Computed values

In the lab, LiI (Fm-3m) shows an ionisation energy of 7.3 eV (photoemission threshold). The (110) surface of LiI [Fm-3m] (4.3 Å film) was studied in PBEsol+D3, where its VBM depth below vacuum equals 5.7 eV.

As measured, AlAs (F-43m) has an ionisation energy of 6 eV. The (11$\bar{2}$0) surface of wurtzite aluminum arsenide (d$_{slab}$ = 10.1 Å) was studied in PBE, where its VBM depth below vacuum equals 5.4 eV.

The (100) surface of alpha-Bi2O3 [P21/c] (10.8 Å film) was studied in r2SCAN+rVV10, where its VBM depth below vacuum equals 4.7 eV.

Neutral $\mathrm{S_{Te}}$ (next to 3 Sb) in a sheet of Ge1 S2 Sb2 Te2 (supercell size: 28 atoms) was studied in PBEsol (remark: doubtful), where its VBM depth below vacuum equals 5.2 eV.

The (11$\bar{2}$0) surface of Ca1 Cl1 F1 [P6$_3$/mmc] (d$_{slab}$ = 9.8 Å) was studied in PBEsol, where its VBM depth below vacuum equals 6.5 eV.

An ultrathin sheet of S4 Sn1 Ti1 [C2/m] (1L) was studied in PBE+D3(BJ), where its VBM depth below vacuum equals 6.3 eV.

Within RPBE, an ultrathin sheet of aluminum nitride (AlN) is found to have a VBM depth below vacuum of 5.2 eV.

The (100) surface of As1 Ga5 Sb4 [I$\bar{4}$m2] (d$_{slab}$ = 8.7 Å) was studied in PBE, where its VBM depth below vacuum equals 4.5 eV.

An ultrathin sheet of Hf1 S1 Se1 was studied in HSE06 (remark: doubtful), where its VBM depth below vacuum equals 6.1 eV.

When GaN (P63mc) is measured, the ionisation energy is 7.5 eV (p-type; sum of electron affinity and band gap). The (10$\bar{1}$0) surface of wurtzite gallium(III) nitride (d$_{slab}$ = 13.8 Å) was studied in PBEsol, where its VBM depth below vacuum equals 5.8 eV.

Within PBE0@PBE, an ultrathin sheet of skippenite (Bi$_2$Se$_2$Te) (2 ML) is found to have a VBM depth below vacuum of 6.1 eV.

Within PBE, an ultrathin sheet of Hf1 Si2 Te8 Ti1 is found to have a VBM depth below vacuum of 4.6 eV.